* Ni$_3$Si in Pm$\bar{3}$m, dissolved Na, chemical potentials bounded by the elemental phases or spontaneous vacancy formation, competing compounds not considered: optB86b-vdW on r2SCAN geometries (remark: the same calculation in r2SCAN missed its lab check; this route is in doubt) equilibrium activation energy for diffusion by the Ni vacancy mechanism, relative to its most stable site (Ni-rich limit) 3.06 eV, equilibrium activation energy for diffusion by the Ni vacancy mechanism, relative to its most stable site (Si-rich limit) 1.67 eV